Calculated properties

rhombohedral Br6 Cd1 Si1 (space group R-3) by DFT-r2SCAN → ΔE_f -0.84 eV/atom
Y2ZrC3 (space group P-3m1) by RPA@r2SCAN → ΔE_f -0.43 eV/atom
trigonal Mo1 N4 Ru2 V1 (space group P3m1) by MACE-MPA-0 (machine-learned potential) → ΔE_f -0.08 eV/atom
trigonal Pb3 S1 Se2 (space group P-3m1) by PET-MAD-S 1.6 (machine-learned potential) → ΔE_f -0.69 eV/atom
monoclinic Al2 Ge1 Sb2 Sn1 Te8 (space group Pm) by DFT (LDA) (remark: doubtful: it includes the strain energy of another functional's geometry) → ΔE_f -0.21 eV/atom
hexagonal Ge2 Ir3 Nb3 Si1 (space group P-62m) by r2SCAN-L (remark: doubtful: it includes the strain energy of another functional's geometry) → ΔE_f -0.53 eV/atom
MgPb2ZnSe4 (space group I-4) by DFT-r2SCAN → ΔE_f -0.76 eV/atom
tetragonal Hf1 S4 Sn1 (space group P-4m2) by DFT-PBEsol → ΔE_f -0.99 eV/atom
triclinic C11H24Cl6In2Te2 (space group P-1) by DFT (LDA) (remark: doubtful: it includes the strain energy of another functional's geometry) → ΔE_f -0.36 eV/atom
orthorhombic Li4 N2 Ni1 (space group Immm) by optB86b-vdW (remark: not the ground state; doubtful: it includes the strain energy of another functional's geometry) → ΔE_f -0.37 eV/atom
Co2RhNi2Al5 (space group P4mm) by DFT-r2SCAN (remark: doubtful) → ΔE_f -0.71 eV/atom
cubic Ag1 Sc1 Zn2 (space group Fm-3m) by MS0 → ΔE_f -0.34 eV/atom
beta-NaC2N3 by DFT-r2SCAN (remark: doubtful) → ΔE_f -0.14 eV/atom
Ta3TiMn8Al4 (space group Pm-3m) by DFT-r2SCAN (remark: doubtful) → ΔE_f -0.26 eV/atom
trigonal Cd3 S2 Te2 Zn1 (space group P3m1) by DFT-PBEsol → ΔE_f -0.49 eV/atom
orthorhombic Ca2 Li1 Pt2 (space group Immm) by DFT-r2SCAN → ΔE_f -0.89 eV/atom